Simulation summary

PBEsol predicts that KTaAs$_{2}$ in #122 has a volume of 33.3 Å³/atom. PET-OMat-S+D3(BJ) (machine-learned potential) predicts that In$_{3}$Ga$_{2}$P$_{3}$Sb$_{2}$ in #160 has a shear modulus (Hill average) of 21.16 GPa, a Young's modulus (Hill average) of 56.06 GPa, an elastic constant C11 of 78.40 GPa, an elastic constant C12 of 33.95 GPa, an elastic constant C13 of 37.56 GPa and an elastic constant C33 of 111.5 GPa. r2SCAN+rVV10 gives Fr5CuO2Po in P4/mmm a formation energy of -1.12 eV/atom. PET-OMat-S (machine-learned potential) predicts that Zr$_{2}$Ir$_{3}$In$_{2}$ in #166 has a bulk modulus of 140 GPa.